Simulation summary

compound  symmetry  system  method  resistivity at 300 K [μΩ cm]
LaZr₂Ir₂  I4/mmm, #139  -  PBEsol  33
WVGe2Si2  Cm  -  PBEsol  17
CaMg₆Sc  P-6m2, #187  -  r²SCAN  18
Ta₃Al₂Si₄  C2, #5  at the lattice parameters of Mo₃Al₂Si₄  PBEsol  9
Ti₄IrAg  P4/mmm, #123  -  PBEsol  23
Au₃Zn  P6₃/mmc, #194  -  PBEsol  9
V₂Ru₃In  P4/mmm, #123  -  PBEsol  77
La₃CuN₃  P4/mmm, #123  -  PBEsol  24
TiW₃CN₃  Pmm2, #25  -  r²SCAN  24
YCoGa5  P4/mmm  -  r²SCAN  14
LaPtGaN  P4/nmm, #129  -  PBEsol  27
Ag₂PtCu₂Al₃  Cmm2, #35  at the lattice parameters of Ir₂PtCu₂Al₃  PBEsol  9